{"compound": "N1 Zr1", "space_group": "Fm-3m, #225", "system": "K solute, rich limits set by the pure elements or spontaneous vacancies, ignoring other compounds", "method": "PBEsol on r2SCAN geometries", "remark": "the same calculation in r2SCAN missed its lab check", "activation energy for Zr-vacancy-mediated diffusion at equilibrium under Zr-rich conditions, referenced to the most stable site [eV]": 7.17, "equilibrium E_a for Zr-vacancy-assisted diffusion from the ground-state site, N-rich [eV]": 4.19}
{"compound": "ZrSi2", "space_group": "Cmcm", "system": "dissolved Pd, rich limits set by the pure elements or spontaneous vacancies, ignoring other compounds", "method": "optB86b-vdW on r2SCAN geometries", "remark": "the same calculation in r2SCAN missed its lab check", "activation energy for Zr-vacancy-mediated diffusion at equilibrium under Zr-rich conditions, referenced to the most stable site [eV]": 11.11, "equilibrium E_a for Si-vacancy-assisted diffusion from the ground-state site, Zr-rich [eV]": 1.59, "equilibrium E_a for Zr-vacancy-assisted diffusion from the ground-state site, Si-rich [eV]": 6.09, "activation energy for Si-vacancy-mediated diffusion at equilibrium under Si-rich conditions, referenced to the most stable site [eV]": 2.59}
{"compound": "ZrC", "space_group": "Fm-3m", "system": "dissolved Bi, rich limits set by the pure elements or spontaneous vacancies, ignoring other compounds", "method": "PBEsol on r2SCAN geometries", "remark": "the same calculation in r2SCAN missed its lab check; this route is in doubt", "activation energy for Zr-vacancy-mediated diffusion at equilibrium under Zr-rich conditions, referenced to the most stable site [eV]": 11.13, "equilibrium E_a for Zr-vacancy-assisted diffusion from the ground-state site, C-rich [eV]": 8.91}